Simulation summary

When the first transition state in the aqueous cleavage of the In-O bond of In(OH)2(H2O)-OSn(OH)3 (a cluster model of an oxide of In, Ga, Zn or Sn, such as IGZO or ITO) by HF (3 further explicit waters, etchant at 1 mol/L, a path on which the metal first binds the new group; at this point: In-F forms and 2 H transfers) is calculated with B3LYP-D4/C-PCM, the In–O(leaving group) distance is 2.174 Å, the imaginary frequency (absolute value) is 109 cm-1, the incipient In–F bond length is 2.755 Å and the angle between the incoming and leaving groups at the reaction center is 70 degrees.